Computed values

| crystal | case | functional | remark | result |
|---|---|---|---|---|
| bare Ta(110) substrate | ordered monolayer of the phosphonic acid C6H6F9O3P (R-PO(OH)2 → RPO3H* + ½ H2, R = 1H,1H,2H,2H-perfluorohexyl), molecules packed at 3.26 per nm², 1 to a cell | rev-vdW-DF2 | not checked against measurements | reaction energy per molecule (from the uncoated surface and the gas, negative if favourable) -3.44 eV; reaction energy per area (from the uncoated surface and the gas, negative if favourable) -11.2 eV/nm²; work function of the uncoated surface 5.00 eV |
| Si(100)-(2×1), with one Br on each dimer atom, after replacing 1.7 Br per nm² by F | 1.18 nm² cell | r2SCAN+rVV10 | from a provisional projection | mean ICOHP of the intact back bonds to Si before the modification (surface Si bonded to 1 F of the added atoms) -5.28 eV; mean ICOHP of the intact back bonds to Si after the modification (surface Si bonded to 1 F of the added atoms) -5.45 eV |